Calculated properties

PBE+SOC gives Sn3Al [P4/mmm] (remark: doubtful) a mean carrier speed at the Fermi energy of 10.45 10⁵ m/s. DFT (PBEsol) gives Mo2RuCo [P3m1] a mean carrier speed at the Fermi energy of 3.320 10⁵ m/s, a spin polarization around the Fermi energy of -10.26 % and a maximum local spin moment of 0.750 μB. revPBE predicts that PtAu [P-6m2] has a mean carrier speed at the Fermi energy of 7.019 10⁵ m/s. DFT (PBEsol) predicts that CsCl-type AuZn (remark: doubtful) has a mean carrier speed at the Fermi energy of 15.21 10⁵ m/s. rVV10 predicts that TiSTe [P3m1] has a mean carrier speed at the Fermi energy of 2.517 10⁵ m/s. SCAN predicts that SrIn2 [P6/mmm] (remark: doubtful) has a mean carrier speed at the Fermi energy of 6.743 10⁵ m/s. DFT (r2SCAN) predicts that SnP [P6_3/mmc] (starting prototype: NiAs) has a mean carrier speed at the Fermi energy of 10.96 10⁵ m/s. DFT (PBE) gives full-Heusler FeCo2In (uniaxially strained by -1% along [111]) a mean carrier speed at the Fermi energy of 5.624 10⁵ m/s and a maximum local spin moment of 2.858 μB. DFT (r2SCAN) gives bcc Al (remark: doubtful) a mean carrier speed at the Fermi energy of 16.64 10⁵ m/s. PBE+D3(BJ) predicts that VSe2 [P-3m1] (remark: not the ground state; doubtful) has a mean carrier speed at the Fermi energy of 3.325 10⁵ m/s. SCAN predicts that ordered Ta0.5Nb0.5P [Pmm2] (remark: doubtful) has a mean carrier speed at the Fermi energy of 3.778 10⁵ m/s. optB88-vdW gives NiAl2 [P-3m1] (uniaxially strained by -2.4% along [0001]) (remark: doubtful) a mean carrier speed at the Fermi energy of 6.006 10⁵ m/s. DFT (PBEsol) predicts that CsCl-type IrAl has a mean carrier speed at the Fermi energy of 4.584 10⁵ m/s. PBEsol+D3(BJ) gives SrHg2 [P6/mmm] (remark: doubtful) a mean carrier speed at the Fermi energy of 4.853 10⁵ m/s. DFT (PBE) gives AlAg [R-3m] (remark: doubtful) a mean carrier speed at the Fermi energy of 9.565 10⁵ m/s. DFT (r2SCAN) predicts that TlBi [R-3m] (remark: doubtful) has a mean carrier speed at the Fermi energy of 10.41 10⁵ m/s.